Calculated properties

Co₁₅In₄Ge (space group P4/mmm)
functional: PBE
largest spin moment on one atom: 1.530 μB

Fe₂BiAsO₆ (space group R3), ferromagnetic (10-11) sheets with alternating magnetization
functional: PBE+U
largest spin moment on one atom: 4.077 μB

La₃VO₇ (space group Cmcm)
functional: PBE+U
largest spin moment on one atom: 0.000 μB

AgTi₂MnF₁₀ (space group Fddd)
functional: PBE+U
largest spin moment on one atom: 4.680 μB

Mn₂Ta₂O₇ (space group Fd-3m)
functional: SCAN
remark: not the ground state
largest spin moment on one atom: 4.607 μB

RbCdCoF₆ (space group Imma)
functional: r2SCAN
largest spin moment on one atom: 3.200 μB

La₂FeAlO₆ (space group P4/mmm), external pressure of 3 GPa
functional: PBE
remark: doubtful
largest spin moment on one atom: 2.102 μB

NiN6H12O4 (space group C2/m), +3.6% uniaxial strain along [010]
functional: rev-vdW-DF2
largest spin moment on one atom: 1.449 μB
energy relative to the unstrained cell: 0.510 meV/atom
uniaxial stress, positive in tension: 0.980 GPa